Calculated properties

| Formula | Space group | Method | Volume [Å³ per atom] |
|---|---|---|---|
| BaTiF6 | No. 67 | HSE06 hybrid DFT | 14.0 |